Calculations on an interstitial O2 molecule in amorphous InGaZnO4 of low density (5.24 g/cm³) (at a site beside a void where it rests at charge 0 as a triplet O2 molecule, with O bonded to no metal, and O bonded to no metal) with HISS (remark: a learned potential made the glass; not checked against measurements, and a related check on crystals missed; one site in one model; includes a lasting rearrangement of the glass) yield an effective correlation energy U of -0.48 eV.
With r²SCAN, we obtain for a Zn atom (bonded to 4 O at 1.91 to 2.06 Å) in amorphous In-Ga-Zn oxide (In:Ga:Zn = 4:2:3) (defect-free, quenched sample 2) (remark: such values missed their lab check; a learned potential made the glass) a quadrupole coupling C_Q of ⁶⁷Zn of 25.2 MHz and a field-gradient asymmetry η of 0.34.